Calculated properties

compound  space group  system  method  E_surf [J/m²]
ScNiBe2  R-3m  (10-11) surface, no spin  DFT (r2SCAN)  1.85
GaTi4SbO12  P21212  (010) surface  DFT (r2SCAN)  1.32
CsMgCl3·6H2O  C2/c  (201) surface  DFT (r2SCAN)  0.25
trigonal BiI2F  P-3m1  (10-10) facet  r²SCAN+rVV10  0.18
ZnGaAlAs2Se  P3m1  (01-13) surface  DFT (r2SCAN)  0.76
orthorhombic CoW2NbB3  Cmcm  (131) facet  DFT (r2SCAN)  3.43
monoclinic Zn3HgSe3S  Cm  (001) facet  r²SCAN+rVV10  0.69
Ta2Mo2C3  P4/nmm  (001) surface  DFT (r2SCAN)  1.57